DFT (r2SCAN) predicts that a Fe interstitial defect (Fe_{i}) in cubic C (space group Fd-3m, no. 227) (charge -1, 1 unpaired electron) (remark: rough, as its spin state depends on the k-points) has a Fe–C distance (5th to 6th nearest C atoms) of 1.83 Å, a radial spring constant between iron and the 5th to 6th closest carbon atoms of 22.0 eV/Å², a d(Fe–C) for the 7th nearest C atom of 1.84 Å and a Fe–C stretching force constant for the 7th nearest C atom of 16.7 eV/Å².